Calculated properties

CuCaOTe (space group Pmmm, no. 47) by LAK -> mean density of states in a window of roughly ±0.2 eV centred on E_F 0.341 states/eV per atom, average v_F 4.741 10⁵ m/s
ZnPtCd₂ (space group P4/mmm, no. 123), -3.6% biaxial strain in the (001) plane by rev-vdW-DF2 -> mean density of states in a window of roughly ±0.2 eV centred on E_F 0.350 states/eV per atom
CuBa₂O₃ (space group Immm, no. 71) by DFT (PBEsol) -> mean density of states in a window of roughly ±0.2 eV centred on E_F 0.115 states/eV per atom
MoTaTiSi₆ (space group P2, no. 3) by WC -> mean density of states in a window of roughly ±0.2 eV centred on E_F 0.335 states/eV per atom
TaMoS₄ (space group P6̄m2, no. 187) by rVV10 -> mean density of states in a window of roughly ±0.2 eV centred on E_F 0.427 states/eV per atom, shear modulus (VRH average) 29.76 GPa, Young's modulus (Voigt–Reuss–Hill average) 75.93 GPa, C11 192.8 GPa, C12 60.43 GPa, C13 11.30 GPa
PdPtSi (space group Pm, no. 6), +2.25% biaxial strain in the (001) plane, other dimensions held by DFT (PBEsol) -> mean density of states in a window of roughly ±0.2 eV centred on E_F 0.213 states/eV per atom, strain energy per atom 19.71 meV/atom, direction-averaged in-plane stress σ_ip (positive for tension) 9.331 GPa
HfSe₂ (space group P6₃/mmc, no. 194) by DFT-LDA (remark: doubtful) -> mean density of states in a window of roughly ±0.2 eV centred on E_F 0.188 states/eV per atom
ReMgSrBaO₆ (space group F4̄3m, no. 216) by LAK -> mean density of states in a window of roughly ±0.2 eV centred on E_F 0.361 states/eV per atom, spin polarization around the Fermi energy 100 %, max. atomic spin moment m_s 0.954 μB
HfNb2TaC4 (space group R3m), on the lattice of HfNb2VC4 by LDA (VWN) -> mean density of states in a window of roughly ±0.2 eV centred on E_F 0.296 states/eV per atom
ordered MnSe₀.₅Te₀.₅ (space group P6̄m2, no. 187), -1.2% uniaxial strain along [0001] by DFT (PBEsol) (remark: doubtful) -> mean density of states in a window of roughly ±0.2 eV centred on E_F 0.265 states/eV per atom
AlRu₂Nb (space group P4/mmm, no. 123), +6.75% shear strain between [110] and [001] by LDA (VWN) -> mean density of states in a window of roughly ±0.2 eV centred on E_F 0.331 states/eV per atom, average v_F 4.259 10⁵ m/s
ordered NiSe₀.₅Te₀.₅, 2D sheet by DFT (PBE) -> mean density of states in a window of roughly ±0.2 eV centred on E_F 1.356 states/eV per atom
SnInNi₂ (space group Fm3̄m, no. 225), +2% biaxial strain in the (001) plane, other dimensions held by DFT (PBE) -> mean density of states in a window of roughly ±0.2 eV centred on E_F 0.368 states/eV per atom, average v_F 7.203 10⁵ m/s, strain energy per atom 7.508 meV/atom, direction-averaged in-plane stress σ_ip (positive for tension) 4.332 GPa
In₂Ni₃Ag (space group P6̄m2, no. 187) by RPBE -> mean density of states in a window of roughly ±0.2 eV centred on E_F 0.624 states/eV per atom
Se (space group C2/m, no. 12) by r2SCAN meta-GGA (remark: doubtful: the k-mesh, or the interpolation on it, may be too coarse) -> mean density of states in a window of roughly ±0.2 eV centred on E_F 0.114 states/eV per atom
NiCo₂Fe₃ (space group P4/mmm, no. 123), +1.5% biaxial strain in the (001) plane by DFT (PBE) -> mean density of states in a window of roughly ±0.2 eV centred on E_F 1.061 states/eV per atom, spin polarization around the Fermi energy -71.34 %, max. atomic spin moment m_s 2.771 μB, strain energy per atom 2.514 meV/atom, direction-averaged in-plane stress σ_ip (positive for tension) 2.094 GPa
Sr2TiNbO6 (space group P4/mmm) by WC -> mean density of states in a window of roughly ±0.2 eV centred on E_F 0.200 states/eV per atom
MnVZr (space group Imma, no. 74), on the lattice of ZrNbMn by DFT (PBEsol) (remark: doubtful) -> mean density of states in a window of roughly ±0.2 eV centred on E_F 0.875 states/eV per atom, spin polarization around the Fermi energy 18.86 %, max. atomic spin moment m_s 1.662 μB
Fe₂NF (space group R3m, no. 160) by DFT (PBEsol) -> mean density of states in a window of roughly ±0.2 eV centred on E_F 0.662 states/eV per atom, average v_F 1.759 10⁵ m/s, spin polarization around the Fermi energy -59.33 %, max. atomic spin moment m_s 2.914 μB
SnGeSi (space group Imm2, no. 44), +1.6% biaxial strain in the (100) plane, other dimensions held by DFT (PBE) -> mean density of states in a window of roughly ±0.2 eV centred on E_F 0.094 states/eV per atom, strain energy per atom 5.495 meV/atom, direction-averaged in-plane stress σ_ip (positive for tension) 1.985 GPa
Ru₂CaSrO₆ (space group P4/mmm, no. 123), at 8 GPa by revPBE (remark: doubtful) -> mean density of states in a window of roughly ±0.2 eV centred on E_F 0.454 states/eV per atom, max. atomic spin moment m_s 1.137 μB
TaBaPO₂ (space group P4/mmm, no. 123) by MS2 -> mean density of states in a window of roughly ±0.2 eV centred on E_F 0.159 states/eV per atom
WC (space group P63mc) by DFT-LDA -> mean density of states in a window of roughly ±0.2 eV centred on E_F 0.240 states/eV per atom, average v_F 3.691 10⁵ m/s
VGaS₂Se₂ (space group Pm, no. 6), +3.6% shear strain between [001] and [010] by DFT-LDA -> mean density of states in a window of roughly ±0.2 eV centred on E_F 0.518 states/eV per atom, max. atomic spin moment m_s 0.000 μB
VMoS₂Se₂ (space group P6̄m2, no. 187) by PBE+D3(BJ) -> mean density of states in a window of roughly ±0.2 eV centred on E_F 0.246 states/eV per atom, spin polarization around the Fermi energy -6.27 %, max. atomic spin moment m_s 0.778 μB
NiMnP (space group P6̄2m, no. 189), -1.6% biaxial strain in the (11-20) plane by DFT (PBE) -> mean density of states in a window of roughly ±0.2 eV centred on E_F 0.622 states/eV per atom, spin polarization around the Fermi energy -62.48 %, max. atomic spin moment m_s 2.534 μB
Ru (space group Im-3m) by DFT-LDA -> mean density of states in a window of roughly ±0.2 eV centred on E_F 1.831 states/eV per atom, average v_F 3.899 10⁵ m/s
SnNbS₂Se₂ (space group P2/m, no. 10), -2.4% biaxial strain in the (100) plane by r2SCAN meta-GGA -> mean density of states in a window of roughly ±0.2 eV centred on E_F 0.384 states/eV per atom
Cd₂AsI (space group P6̄m2, no. 187), at 1 GPa by DFT (PBEsol) -> mean density of states in a window of roughly ±0.2 eV centred on E_F 0.249 states/eV per atom, average v_F 5.321 10⁵ m/s
CaCu5-type Ni₅La, at 8 GPa by WC -> mean density of states in a window of roughly ±0.2 eV centred on E_F 1.177 states/eV per atom
tetragonal RuNb, -1% uniaxial strain along [110] by WC -> mean density of states in a window of roughly ±0.2 eV centred on E_F 1.151 states/eV per atom, average v_F 4.709 10⁵ m/s
MoSnSe₄ (space group P3̄m1, no. 164) by TPSS (remark: doubtful) -> mean density of states in a window of roughly ±0.2 eV centred on E_F 0.284 states/eV per atom